According to PBE, Al<sub>2</sub>AsP (No. 47) (superlattice, 3/3 stacking) has a calculated band gap of 0.00 eV.
At the HSE06 level, LiScS<sub>2</sub> (No. 187) shows a calculated band gap of 1.99 eV.